Calculated properties

| Compound | Symmetry | Functional | Result |
|---|---|---|---|
| Ba3Sn9Bi2 | Immm | r2SCAN | per-atom electron population of the occupied Ba(5p) states 6.0; Ba 5p-band center vs. E_F (occupied states) -14.35 eV; per-atom electron population of the occupied Sn(5s) states 1.6; Sn 5s-band center vs. E_F (occupied states) -7.07 eV; per-atom electron population of the occupied Sn(5p) states 2.7; Sn 5p-band center vs. E_F (occupied states) -2.90 eV |
| La2Sn | I4/mmm | r2SCAN | per-atom electron population of the occupied La(5d) states 2.3; La 5d-band center vs. E_F (occupied states) -1.48 eV; per-atom electron population of the occupied La(4f) states 0.1; La 4f-band center vs. E_F (occupied states) -1.04 eV; per-atom electron population of the occupied Sn(5s) states 1.3; Sn 5s-band center vs. E_F (occupied states) -7.03 eV |
| Cu2 Ge1 Pd6 | #12 | r2SCAN | per-atom electron population of the occupied Ge(4p) states 2.7; Ge 4p-band center vs. E_F (occupied states) -4.58 eV |
| Ba1 Ge1 Sn1 Zn2 | #107 | r2SCAN | per-atom electron population of the occupied Ba(5p) states 6.0; Ba 5p-band center vs. E_F (occupied states) -14.00 eV; per-atom electron population of the occupied Zn(3d) states 10; Zn 3d-band center vs. E_F (occupied states) -7.70 eV; per-atom electron population of the occupied Sn(5s) states 1.6; Sn 5s-band center vs. E_F (occupied states) -7.72 eV |
| Cr3 Ni1 S6 | #148 | r2SCAN | per-atom electron population of the occupied Ni(3d) states 8.5; Ni 3d-band center vs. E_F (occupied states) -2.31 eV; per-atom electron population of the occupied Cr(3d) states 4.8; Cr 3d-band center vs. E_F (occupied states) -2.16 eV; per-atom electron population of the occupied S(3p) states 4.6; S 3p-band center vs. E_F (occupied states) -3.08 eV |
| Br8 Sn2 Zr1 | #12 | r²SCAN+rVV10 | per-atom electron population of the occupied Zr(4d) states 2.5; per-atom electron population of the occupied Sn(5s) states 1.9; VBM-referenced center of mass of the occupied Sn 5s partial DOS -4.71 eV; per-atom electron population of the occupied Sn(5p) states 1.4; per-atom electron population of the occupied Br(4p) states 5.3; VBM-referenced center of mass of the occupied Br 4p partial DOS -1.88 eV |
| Ga1 Ni3 Zr2 | #194 | r2SCAN | per-atom electron population of the occupied Ga(4p) states 2.7; Ga 4p-band center vs. E_F (occupied states) -3.30 eV |
| D022-TiGa3 | #139 | r2SCAN | per-atom electron population of the occupied Ti(3d) states 3.1; Ti 3d-band center vs. E_F (occupied states) -1.58 eV; per-atom electron population of the occupied Ga(4s) states 1.0; Ga 4s-band center vs. E_F (occupied states) -6.33 eV; per-atom electron population of the occupied Ga(4p) states 2.1; Ga 4p-band center vs. E_F (occupied states) -3.91 eV |
| Ba2 Pt1 S6 U1 | #87 | r²SCAN+rVV10 | per-atom electron population of the occupied Ba(5p) states 6.0; VBM-referenced center of mass of the occupied Ba 5p partial DOS -12.53 eV; per-atom electron population of the occupied Pt(5d) states 8.6; VBM-referenced center of mass of the occupied Pt 5d partial DOS -2.72 eV; per-atom electron population of the occupied U(6d) states 3.0; per-atom electron population of the occupied U(5f) states 2.9 |
| Li2Ca3Al | P-3m1 | r2SCAN | per-atom electron population of the occupied Al(3p) states 3.6; Al 3p-band center vs. E_F (occupied states) -1.05 eV |
| Ni3 Pt2 Ti3 | #47 | r2SCAN | per-atom electron population of the occupied Ti(3d) states 2.9; Ti 3d-band center vs. E_F (occupied states) -2.45 eV; per-atom electron population of the occupied Ni(3d) states 8.8; Ni 3d-band center vs. E_F (occupied states) -2.20 eV; per-atom electron population of the occupied Pt(5d) states 8.9; Pt 5d-band center vs. E_F (occupied states) -4.50 eV |
| Ag1 P14 Sn1 | #62 | r2SCAN | per-atom electron population of the occupied P(3p) states 3.4; P 3p-band center vs. E_F (occupied states) -4.03 eV |
| Hg1 Rb2 Sn1 Te4 | #121 | r²SCAN+rVV10 | per-atom electron population of the occupied Rb(4p) states 6.0; VBM-referenced center of mass of the occupied Rb 4p partial DOS -10.94 eV; per-atom electron population of the occupied Hg(5d) states 10; VBM-referenced center of mass of the occupied Hg 5d partial DOS -6.32 eV; per-atom electron population of the occupied Sn(5s) states 1.4; VBM-referenced center of mass of the occupied Sn 5s partial DOS -7.50 eV |
| Ac1 Ge1 O6 Sb1 | #163 | r2SCAN | per-atom electron population of the occupied O(2p) states 5.0; VBM-referenced center of mass of the occupied O 2p partial DOS -1.92 eV |
| C12H9EuN2O8 | Cc | r²SCAN+rVV10 | per-atom electron population of the occupied N(2p) states 3.5; VBM-referenced center of mass of the occupied N 2p partial DOS -4.37 eV; per-atom electron population of the occupied H(1s) states 0.5; VBM-referenced center of mass of the occupied H 1s partial DOS -6.72 eV; per-atom electron population of the occupied Eu(5d) states 1.2; VBM-referenced center of mass of the occupied Eu 5d partial DOS -4.21 eV |
| Ga1 In2 Se4 | #121 | r²SCAN+rVV10 | per-atom electron population of the occupied In(5s) states 1.2; In 5s-band center vs. E_F (occupied states) -6.17 eV; per-atom electron population of the occupied In(5p) states 1.5; per-atom electron population of the occupied Ga(4s) states 1.0; Ga 4s-band center vs. E_F (occupied states) -8.81 eV; per-atom electron population of the occupied Ga(4p) states 1.7 |
| I4 O2 Rb2 U1 | #12 | r²SCAN+rVV10 | per-atom electron population of the occupied Rb(4p) states 6.0; VBM-referenced center of mass of the occupied Rb 4p partial DOS -9.92 eV; per-atom electron population of the occupied U(6d) states 2.2; VBM-referenced center of mass of the occupied U 6d partial DOS -3.68 eV; per-atom electron population of the occupied U(5f) states 2.8; VBM-referenced center of mass of the occupied U 5f partial DOS -2.46 eV |
| As1 Ba2 La1 O6 | #225 | r2SCAN | per-atom electron population of the occupied Ba(5p) states 5.9; VBM-referenced center of mass of the occupied Ba 5p partial DOS -10.98 eV; per-atom electron population of the occupied La(5d) states 1.5; VBM-referenced center of mass of the occupied La 5d partial DOS -2.77 eV; per-atom electron population of the occupied La(4f) states 0.3; VBM-referenced center of mass of the occupied La 4f partial DOS -1.59 eV |
| Ba1 K2 Np2 S7 | #139 | r²SCAN+rVV10 | per-atom electron population of the occupied K(3p) states 6.0; VBM-referenced center of mass of the occupied K 3p partial DOS -13.45 eV; per-atom electron population of the occupied Ba(5p) states 6.0; VBM-referenced center of mass of the occupied Ba 5p partial DOS -13.10 eV; per-atom electron population of the occupied Np(6d) states 2.7; per-atom electron population of the occupied Np(5f) states 3.9 |
| La2AgZn3In4 | P-4m2 | r2SCAN | per-atom electron population of the occupied La(5d) states 2.3; La 5d-band center vs. E_F (occupied states) -1.89 eV; per-atom electron population of the occupied La(4f) states 0.1; La 4f-band center vs. E_F (occupied states) -1.31 eV; per-atom electron population of the occupied Ag(4d) states 9.7; Ag 4d-band center vs. E_F (occupied states) -5.06 eV |
| alpha-Bi2Sn2O7 | #9 | r2SCAN | per-atom electron population of the occupied Sn(5p) states 0.9; VBM-referenced center of mass of the occupied Sn 5p partial DOS -4.07 eV; per-atom electron population of the occupied O(2p) states 5.0; VBM-referenced center of mass of the occupied O 2p partial DOS -2.54 eV |
| Ac1 Ni1 Sn2 | #63 | r2SCAN | per-atom electron population of the occupied Ac(6d) states 2.3; Ac 6d-band center vs. E_F (occupied states) -2.69 eV; per-atom electron population of the occupied Ac(5f) states 0.4; Ac 5f-band center vs. E_F (occupied states) -3.06 eV; per-atom electron population of the occupied Ni(3d) states 8.9; Ni 3d-band center vs. E_F (occupied states) -1.79 eV |
| Co3 Ir6 Ni2 | #2 | r2SCAN | per-atom electron population of the occupied Co(3d) states 7.6; Co 3d-band center vs. E_F (occupied states) -2.85 eV; per-atom electron population of the occupied Ni(3d) states 8.8; Ni 3d-band center vs. E_F (occupied states) -2.14 eV; per-atom electron population of the occupied Ir(5d) states 7.9; Ir 5d-band center vs. E_F (occupied states) -3.81 eV |
| As2 O7 Zn2 | #12 | r2SCAN | per-atom electron population of the occupied O(2p) states 5.1; VBM-referenced center of mass of the occupied O 2p partial DOS -2.92 eV |